BiSbSe3, two-dimensional structure, bilayer, parallel stacking, Se above subsurface Se by vdW-DF-C09 (remark: doubtful) → electron affinity 4.99 eV